HSE06 hybrid DFT gives Co on Mg's site in MgO (Fm-3m) (charge -1, spin 1, about Oh symmetry, nucleus: Co with 6 O at 2.21 Å, part of the defect and with the most spin) (remark: not checked against measurements) a quadrupole coupling eQVzz/h of ⁵⁹Co of 0.00 MHz.
HSE06 hybrid DFT predicts that Co on C's site in C (Fd-3m) (charge -1, spin 1, about C3v symmetry, nucleus: Co with 4 C at 1.76 Å, part of the defect and with the most spin) (remark: not checked against measurements) has a quadrupole coupling eQVzz/h of ⁵⁹Co of 201 MHz and a field-gradient asymmetry η of 0.00.
HSE06 hybrid DFT gives Co on In's site in bixbyite In2O3 (Ia-3) (charge -1, spin 3/2, on the In site with 6 O at a mean 2.19 Å, about C2 symmetry, nucleus: Co with 6 O at 2.09 to 2.24 Å, part of the defect and with the most spin) (remark: not checked against measurements) a quadrupole coupling eQVzz/h of ⁵⁹Co of 66.0 MHz and a field-gradient asymmetry η of 0.86.